Computed values

With optB86b-vdW, we obtain for monoclinic Ni4CuAgAl6 (C2/m) (remark: doubtful: it includes the strain energy of another functional's geometry) an energy of mixing from Ni2CuAl3 and Ni2AgAl3 in the Cmmm structure of 7.859 meV/atom.